rhombohedral YCr(BO3)2 (No. 148) was studied in r2SCAN+rVV10, where its theoretical density equals 4.25 g cm⁻³, its energy above the lowest-energy combination of other phases equals 18 meV atom⁻¹ and its cohesive energy of the solid equals 6.76 eV atom⁻¹.
tetragonal Ca4As2S (No. 122) was studied in hybrid DFT (HSE06), where its ΔE_f equals -1.55 eV atom⁻¹.
a hexagonal Sc5Pb3(10-12) slab (No. 193) was studied in r2SCAN+rVV10, where its work function φ equals 3.94 eV.
Within r2SCAN+rVV10, hexagonal Ba3Co(CN)3 (No. 176) is found to have a ΔE_f of -0.76 eV atom⁻¹.